Calculated properties

r2SCAN+rVV10 predicts that an N atom (in CuH3N2; bonded to 2 H and N; donating an H bond to O) of the adsorbed product of the step O-Cu(hfac)* + N2H4 → O-Cu(NHNH2)* + Hhfac (earlier: Cu(hfac)2 binds at O-H and loses hfac as Hhfac) on low-cristobalite SiO2 (101) facet terminated by single silanols at 4.9/nm² (adsorbed at an areal density of 0.61/nm²) (remark: the product may have lower forms) has a min. N-H bond distance of 1.01 Å, a maximum N–H bond length of 1.02 Å, a N-N bond distance of 1.34 Å, a H···A contact length of the donated hydrogen bond (A = O) of 2.09 Å and a height above the topmost non-hydrogen atom of the adsorbate-free surface of 1.4 Å.

r2SCAN+rVV10 gives an N atom (bonded to 2 H and N, and to Zr of the surface) of intact adsorbed N2H4 on surface-hydroxylated m-ZrO2(-111) (4.5 OH_br/nm²) (adsorbed at an areal density of 0.75/nm²) a min. N-H bond distance of 1.01 Å, a maximum N–H bond length of 1.02 Å, a N-N bond distance of 1.44 Å, a N–Zr(surf) bond length of 2.41 Å and a height above the topmost non-hydrogen atom of the adsorbate-free surface of 0.8 Å.

r2SCAN+rVV10 predicts that an N atom (bonded to 2 H and C, and to La of the surface; donating 2 H bonds to O) of intact adsorbed aniline on hydroxylated hexagonal La2O3(0001) (10.0 OH/nm²) (adsorbed at an areal density of 0.83/nm²) (remark: one of several forms of this termination; the surface is metastable, as it has a lower form; a bond of the surface opens) has a min. N-H bond distance of 1.02 Å, a maximum N–H bond length of 1.03 Å, a nitrogen–carbon bond length of 1.38 Å, a N–La(surf) bond length of 2.85 Å, a shortest donated H···O hydrogen-bond length of 1.85 Å and a height above the topmost non-hydrogen atom of the adsorbate-free surface of 0.9 Å.